First-principles data

baddeleyite (ZrO2), Te_O center, on the O site with 4 Zr neighbours at a mean 2.21 Å, net spin 0 μB at charge +6 and 1 μB at charge +5 by DD-r²SCAN (remark: it has rearranged away from the named sites; one charge is never the lowest (negative U); an unsure charge correction; the host also self-traps holes; such values missed their lab check) -> vertical optical ionization energy, hole to the valence band, initial charge state +6 4.01 eV
a-InGaO (In:Ga = 1:2), Ga atom (neighbours O at 1.80, 1.86, 1.87 and 1.87 Å; nearest metal Ga at 3.13 Å; 4.53 Å from the defect) at an O vacancy (charge +1; the missing O was bonded to 3 Ga; nearest metals Ga at 1.8 Å, Ga at 2.3 Å, Ga at 2.7 Å, Ga at 2.9 Å and Ga at 3.0 Å) by LAK on r²SCAN geometries (remark: a learned potential made the glass; it may ionize in a larger cell; this form is never the stable one in HSE06) -> N_s↑ − N_s↓ in the atom's PAW sphere 0.005 electrons, p contribution to the atom's net spin in its projector augmented-wave (PAW) sphere 0.004 electrons, d contribution to the atomic spin moment inside the PAW sphere 0.001 electrons
polar orthorhombic (Pca21) Hf0.5Zr0.5O2 with Mg on 3.12% of the cation sites and compensating vacancies on 1.56% of the O sites, (111) film at -1% biaxial strain, one quasi-random Zr16Hf15MgO63 cell, uniform polarization reversal through the tetragonal structure by r²SCAN+rVV10 -> average displacement of the anions with respect to the cations 0.549 Å, path-averaged Z* per anion -1.96 e
magnesium–potassium neutral-atom pair in isolation, lowest electronic state found, classical scattering by the repulsive part of the potential, by centre-of-mass energy by scalar-relativistic ωB97M-V (remark: not checked against measurements) -> diffusion cross-section Q⁽¹⁾ at E = 100 eV 3.23 Å², diffusion cross-section Q⁽¹⁾ at E = 300 eV 1.61 Å², diffusion cross-section Q⁽¹⁾ at E = 1000 eV 0.717 Å², diffusion cross-section Q⁽¹⁾ at E = 3000 eV 0.297 Å²